Task: estimate the PBEsol+DMFT result for rutile VO2 in P42/mnm.
Answer: largest lasting moment of a d shell in the paramagnet 0.637 μB and largest instantaneous moment of a d shell 1.573 μB

Q: What does optB88-vdW give for a neutral Bi vacancy in Bi2Pd in Fm-3m (24-atom cell)?
A: The density of states within about 0.4 eV of the Fermi level is 0.517 states/eV per atom.

Q: What does mBEEF give for neutral Al on the Ru site (Al_{Ru}) (next to 6 Al, 6 Ru and 2 Ta) in Al4Ru5Ta in P-1 (30 atoms per supercell)?
A: The density of states within about 0.4 eV of the Fermi level is 0.375 states/eV per atom.

Task: estimate the rev-vdW-DF2 result for Ca replacing Ba (Ca_{Ba}) in Sn2BaGe2 in I4/mmm (site fraction 1/5) (remark: doubtful: it includes the strain energy of another functional's geometry).
Answer: substitution energy 1.0 eV

Task: estimate the HSE06 result for the (11-20) surface of Rb4KH5 in R-3m (8.3 Å film).
Answer: electron affinity 0.7 eV

Q: What does LDA give for PbO in P63mc (remark: doubtful: it includes the strain energy of another functional's geometry)?
A: The formation energy is -1.2 eV per atom.
Measurements on PbO (phase not stated) find a formation enthalpy of -217 kJ/mol, or -1.12 eV/atom (298 K).

Task: estimate the N12 result for the Sn3AuNi (110) surface in P21/c (9.2 Å slab).
Answer: work function 3.8 eV

Task: estimate the HSE06 result for neutral Rh on the Hf site (Rh_{Hf}) in Rh2IrHf in P4/mmm (32 atoms per supercell).
Answer: density of states within about 0.4 eV of the Fermi level 0.542 states/eV per atom